Calculated properties

Q: What does HSE06 hybrid DFT give for the Ti-Mg pair (Ti_{Hf}–Mg_{Hf}) in monoclinic HfO2 (in its lowest form at each charge) (remark: not checked against measurements)?
A: The lowest principal value of the elastic dipole (positive if it expands the crystal) (charge -2, Fermi level at the valence band top) is -10.8 eV, the middle principal value of the elastic dipole (positive if it expands the crystal) (charge -2, Fermi level at the valence band top) is -5.7 eV and the highest principal value of the elastic dipole (positive if it expands the crystal) (charge -2, Fermi level at the valence band top) is 0.7 eV.

Q: What does DD-r2SCAN give for Ge on Al's site next to Ge on Al's site in alpha-Al2O3 (R-3c) (in its lowest form at each charge) (remark: not checked against measurements)?
A: The lowest principal value of the elastic dipole (positive if it expands the crystal) (charge 0) is 16.3 eV, the middle principal value of the elastic dipole (positive if it expands the crystal) (charge 0) is 24.4 eV and the highest principal value of the elastic dipole (positive if it expands the crystal) (charge 0) is 24.4 eV.

Task: estimate the HSE06 hybrid DFT result for a substitutional vanadium impurity at the Si site next to a substitutional S impurity at the C site in 4H-SiC (in its lowest form at each charge) (remark: not checked against measurements).
Answer: lowest principal value of the elastic dipole (positive if it expands the crystal) (charge 0) 9.6 eV, middle principal value of the elastic dipole (positive if it expands the crystal) (charge 0) 26.2 eV and highest principal value of the elastic dipole (positive if it expands the crystal) (charge 0) 26.7 eV